Computed values

| Formula | Space group | Case | Theory | Mean linear thermal expansion from 300 K to 1200 K in dynamics under a potential corrected by DFT [10⁻⁶/K] |
|---|---|---|---|---|
| La<sub>3</sub>Ni<sub>4</sub>P<sub>4</sub>O<sub>2</sub> | #139 | temperature: 1200 | PET-MAD corrected by r²SCAN, by classical dynamics | 12.9 |